Computed values

compound, space group, case, theory, remark, result
TiNbNi₂Zn₂(101̄0) surface, "P3̄m1, No. 164", thickness t = 14.7 Å, r²SCAN, -, E_vac − E_F 4.84 eV
BaAl₂Ge₂(101) surface, "I4/mmm, No. 139", thickness t = 4.0 Å, GGA-PBEsol, -, computed electronic band gap 0.00 eV
Sc₃Rh₂Al(110) surface, "P4/mmm, No. 123", thickness t = 9.1 Å, HISS+SOC, doubtful: it includes the strain energy of another functional's geometry, γ_surf 1.68 J/m²
Pt₃TiNi₂Al₉, "R3, No. 146", -, SevenNet-l3i5 (machine-learned potential), -, heat of formation -0.73 eV per atom